[SCAN0] orthorhombic MgCd4Zn2Te7 in Imm2, no. 44, neutral native Te interstitial, supercell size: 28 atoms: calculated largest eigenvalue gap in the neighborhood of the Fermi level = 1.973 eV, calculated gap between the highest occupied and lowest unoccupied levels = 1.973 eV
[BEEF-vdW] trigonal SrCaSi4(11-20) surface in P-3m1, no. 164, d_slab = 7.8 Å: calculated VBM–CBM gap = 0.0 eV
[vdW-DF3-opt1] monoclinic Ti8C2N3(110) surface in C2/m, no. 12, d_slab = 15.3 Å: work function Φ = 3.6 eV
[BLYP] D019 Ti3Sn in P6_3/mmc, no. 194: electronic DOS in a window of about ±0.4 eV centered on the Fermi energy = 1.268 states/eV per atom
[hybrid DFT (HSE06)] MoSi2-type Au2Al, substitutional Ni impurity at the Al site, 1 in every 9 substituted: substitution energy E_sub = 1.1 eV
[DFT (PBEsol)] tetragonal CuCoAs in P4/nmm, no. 129, neutral antisite Co on the Cu sublattice, supercell size: 24 atoms: electronic DOS in a window of about ±0.4 eV centered on the Fermi energy = 0.664 states/eV per atom, degree of spin polarisation around E_F = 3.86 %, net μ_spin per cell = 0.627 μ_B, maximum site-projected spin moment = 0.153 μ_B
[vdW-DF-C09] tetragonal Ti4IrAu in P4/mmm, no. 123: electronic DOS in a window of about ±0.2 eV centered on the Fermi energy = 0.504 states/eV per atom
[DFT (r2SCAN)] cubic Ni2B(110) surface in Fm-3m, no. 225, d_slab = 8.5 Å: work function Φ = 5.0 eV
[vdW-DF-cx] trigonal Cs2La2SnPbF12 in P3, no. 143 (remark: doubtful: it includes the strain energy of another functional's geometry): enthalpy of mixing ΔH_mix from the P321 end members CsLaPbF6 and CsLaSnF6 = 3.445 meV/atom
[DFT-LDA] orthorhombic HfNb3CN2(100) surface in Imm2, no. 44, d_slab = 11.0 Å: work function Φ = 3.3 eV
[MACE-MPA-0 (machine-learned potential)] monoclinic La4CuPdSn8 in Cm, no. 8: bulk modulus K = 63 GPa
[hybrid DFT (HSE06)] orthorhombic FeCo3Pd3(010) surface in Imm2, no. 44, d_slab = 5.3 Å: calculated VBM–CBM gap = 0.0 eV
[DFT (r2SCAN)] tetragonal Cs2PbCl2At2 in I4/mmm, no. 139, neutral missing Pb atom, supercell size: 35 atoms (remark: doubtful: the moment doesn't fit the electron count, so bands are partly filled on this k-mesh): net μ_spin per cell = 1.5 μ_B, maximum site-projected spin moment = 0.095 μ_B
[PBEsol+DMFT] MnAl in Pm-3m, Cu substituting for Mn, 1 in 16: maximum dynamically screened moment of a d shell in the paramagnetic state = 2.687 μ_B, highest instantaneous on-site magnetic moment of the d electrons = 3.031 μ_B
[DFT (r2SCAN)] monoclinic Si6Ge5S in Pm, no. 6, mid pair: pairwise interaction energy ΔE_int (positive = repulsive) = -0.124 eV
[PET-OMat-S (machine-learned potential)] monoclinic In3Ga2P3Sb2 in Cm, no. 8: formation enthalpy = -0.2 eV atom⁻¹
[DFT (r2SCAN)] Y5SnS4 in I4/m: electronic DOS in a window of about ±0.2 eV centered on the Fermi energy = 0.394 states/eV per atom
[PET-MAD-S 1.6+D3(BJ) (machine-learned potential)] Zr3S5Te in P31m, sheet, 2 layers: energy of cleavage = 0.4 J/m²
[MACE-MPA-0 (machine-learned potential)] tetragonal TaNbPd in P4/nmm, no. 129: elastic constant C44 = 65.93 GPa, ν (Hill average) = 0.343, speed of sound (longitudinal, polycrystalline) = 4.855 km/s, aggregate shear-wave velocity V_S = 2.372 km/s, θ_D^el = 308.2 K
[DFT (PBEsol)] monoclinic Zr2Co3Si5 in C2/c, no. 15, neutral antisite Si on the Co sublattice (5-fold site), 40 atoms per supercell, pure elements as reference: energy of formation = 2.9 eV
[DFT (r2SCAN)] orthorhombic Lu3NbO7 in Cmcm, no. 63: harmonic average of the effective mass of holes over crystal directions = 2.925 mₑ
[hybrid DFT (HSE06)] La2S3 in C2/m: calculated VBM–CBM gap = 3.0 eV; vs observed: La2S3 (phase not stated): band gap 2.8 eV
[PET-OMat-S+D3(BJ) (machine-learned potential)] triclinic VS2N3Cl2 in P-1, no. 2: V/N = 18 Å3/atom
[vdW-DF] La3HfBi5 in P63/mcm, Y substituting for La, 1 in 12: electronic DOS in a window of about ±0.4 eV centered on the Fermi energy = 0.333 states/eV per atom